According to PBE+D4, an atomically thin sheet of ordered Mg0.5Cd0.5I2 has a calculated electronic band gap of 2.30 eV. At the SevenNet-0 (machine-learned potential) level, orthorhombic ordered Ta0.25Nb0.75N (Imm2) shows a volume per atom of 11.0 Å3/atom. At the rev-vdW-DF2 level, neutral V_Hf in trigonal HfTaNbC3 (hafnium tantalum niobium carbide) (P3m1) (24-atom cell, from the pure elements) (remark: doubtful: it includes the strain energy of another functional's geometry) shows an E_f of 6.75 eV. At the DFT-PBEsol level, rhombohedral Li2NbBiO6 (lithium niobium bismuth oxide) (R-3) (remark: without LO-TO splitting) shows a highest-frequency Γ mode without LO–TO splitting of 752 cm⁻¹.